Mn8Ga2Al7Sn (P4/nmm) (transition: Néel) was studied in r2SCAN, where its share of their size that disordered spins keep equals 102 %.